Calculated properties

Formula, Space group, Method, G_VRH [GPa], Hill-averaged Young's modulus [GPa], Hill-averaged Poisson ratio, Longitudinal acoustic velocity (polycrystalline average) [km/s], Shear sound speed (polycrystalline) [km/s], θD from the mean sound velocity [K]
ZnYAl4, Immm, SevenNet-l3i5 (machine-learned potential), 29.22, 77.49, 0.326, 5.462, 2.774, 346.2